r²SCAN predicts that Ba2O4Sc (space group I4/mmm, No. 139) has a density of states within about 0.2 eV of the Fermi level of 1.151 states/eV per atom.
vdW-DF-cx predicts that Sc3Sn (space group Pm-3m) has a density of states within about 0.2 eV of the Fermi level of 2.004 states/eV per atom and a mean Fermi velocity of 1.779 10⁵ m/s.
PBEsol gives NiTe5 (space group Cmmm, No. 65) (remark: doubtful) a density of states within about 0.2 eV of the Fermi level of 0.558 states/eV per atom.
r²SCAN gives As3Cs2PRu4 (space group Amm2, No. 38) a density of states within about 0.2 eV of the Fermi level of 0.529 states/eV per atom.
MS1 predicts that Ga5RhU (space group P4/mmm, No. 123) (+0.8% uniaxial strain along [100]) has a density of states within about 0.2 eV of the Fermi level of 0.582 states/eV per atom.
r2SCAN+rVV10 gives PtSn2Te6 (space group P-3m1, No. 164) (-1.2% biaxial strain in the (10-10) plane) a density of states within about 0.2 eV of the Fermi level of 0.344 states/eV per atom and a mean in-plane stress, positive in tension of -0.697 GPa.
PBEsol predicts that Cr3Ru7 (space group C2/m) has a density of states within about 0.2 eV of the Fermi level of 1.204 states/eV per atom.
r²SCAN gives Cu4IrTi (space group F-43m, No. 216) (+1.2% biaxial strain in the (001) plane) a density of states within about 0.2 eV of the Fermi level of 0.780 states/eV per atom and a mean in-plane stress, positive in tension of 3.860 GPa.
PBEsol gives MoNb2O6 (space group P-31m, No. 162) a density of states within about 0.2 eV of the Fermi level of 0.701 states/eV per atom.
MS-B86bl predicts that BaF6Mo (space group R-3, No. 148) (+3.38% shear strain between [11-20] and [0001]) (remark: doubtful: the average over energy may be far from the value at the Fermi level itself, and can even change the other way) has a density of states within about 0.2 eV of the Fermi level of 1.000 states/eV per atom.
HSE06 predicts that C4Cr2SiZr (space group P3m1, No. 156) has a density of states within about 0.2 eV of the Fermi level of 0.209 states/eV per atom.
rVV10 gives AlB2-type titanium diboride (+2.25% shear strain between [1-100] and [11-20]) a density of states within about 0.2 eV of the Fermi level of 0.137 states/eV per atom, an energy relative to the unstrained cell of 3.922 meV/atom and a shear stress of 6.498 GPa.
sX-LDA gives AsSbY2 (space group P4/mmm, No. 123) a density of states within about 0.2 eV of the Fermi level of 0.082 states/eV per atom.
PBEsol predicts that Co2CrTe4 (space group C2/m, No. 12) (on the lattice of CrRh2Te4) has a density of states within about 0.2 eV of the Fermi level of 0.566 states/eV per atom, a spin polarisation near the Fermi level of 40.72 % and a largest spin moment on one atom of 2.994 μB.
r²SCAN predicts that Co2Mn2Ni3 (space group Cmmm, No. 65) (remark: not the ground state) has a density of states within about 0.2 eV of the Fermi level of 0.557 states/eV per atom, a spin polarisation near the Fermi level of -45.94 % and a largest spin moment on one atom of 3.623 μB.
r²SCAN gives InNiPt6 (space group P4/mmm, No. 123) (+2% biaxial strain in the (100) plane) a density of states within about 0.2 eV of the Fermi level of 1.247 states/eV per atom, an energy relative to the unstrained cell of 7.680 meV/atom and a mean in-plane stress, positive in tension of 3.733 GPa.